formula; symmetry; method; real dielectric function ε1(633 nm); imaginary part of the dielectric function at 633 nm
MgRh4Sn3; #139; r2SCAN; 2.2; 13
LaMo6Te8; #148; r2SCAN+rVV10; 17; 12
NiSiTe; #29; r2SCAN; 18; 37
Ca2Ni4ZnP3; #115; r2SCAN; -2.7; 14
La8PtIn2; #12; r2SCAN; -6.8; 25
Zr4AlSi; #124; r2SCAN; 1.2; 19
ScFe5; #216; r2SCAN; -8.2; 30
Cu3As; #59; r2SCAN; -0.73; 31
La2PdAu3Sn4; P-4m2; r2SCAN; -2.5; 20
Ca4Au10In3; #64; r2SCAN; -17; 17
ZrMnRu2; #123; r2SCAN; 7.0; 22
TaMo7; #47; r2SCAN; 0.12; 29